Simulation summary

crystal, symmetry, theory, ΔEf [eV/atom]
TaKSe2, "P63/mmc, No. 194", r²SCAN+rVV10, -1.09
Pt2OsMo3, "P21/m, No. 11", r²SCAN, -0.28
Ni14RuZn5N4, P4/m, r²SCAN, -0.14
Pd17Se2, Amm2, r²SCAN, -0.06
KSiAsTe, "Pca21, No. 29", r²SCAN, -0.54
In3Mg2As3Te2, "Imm2, No. 44", r²SCAN+rVV10, -0.59
MoCu2O4, "Cmc21, No. 36", r²SCAN+U, -1.32
ScBe3N3, "P63/mmc, No. 194", r²SCAN, -1.40
InMg2AgS4, "Cm, No. 8", r²SCAN, -1.09
BiSc2Sb, "R-3m, No. 166", r²SCAN, -0.98
Zr5Mo11TcSbO48, Cm, r²SCAN+rVV10, -2.38
CaTb3Y12N16, R3m, r²SCAN, -1.87
InHfB, "C2/m, No. 12", r²SCAN, -0.59
Bi13O20, "P23, No. 195", r²SCAN, -1.25
Mo2V2O11, "P21/c, No. 14", r²SCAN, -2.24
TcSn7AlAg15Se8S16, "P1, No. 1", r²SCAN+rVV10, -0.29
AlLa4LiO8, "Cmmm, No. 65", r²SCAN, -3.47
Sr7Nb6O21, R-3, r²SCAN, -3.18
V3Sr5O13, "P63/m, No. 176", r²SCAN, -3.03
Bi2S3O11, "Cc, No. 9", r²SCAN, -1.41
ZnCu2SiSe2S2, "C2, No. 5", HSE06, -0.62
Al2BaAs2, "P21/c, No. 14", LDA, -0.73
NiCu2Al3, P-3m1, r²SCAN, -0.38
WZrSi, "Pnma, No. 62", r²SCAN, -0.68